Computed values

[PBEsol+DMFT] MnPd5 [C2/m] (remark: not the ground state): largest local d moment surviving at long times in the paramagnet = 4.148 μ_B, maximum instantaneous local moment of a d shell = 4.218 μ_B